rhombohedral graphite (carbon), with -0.75% equibiaxial strain applied parallel to (0001) by rev-vdW-DF2 => lattice parameter a 2.447 Å, c-axis length 9.959 Å [experiment: unstrained C (graphite, rhombohedral, R-3m): a = 2.456, c = 10.044 Å (hexagonal axes)]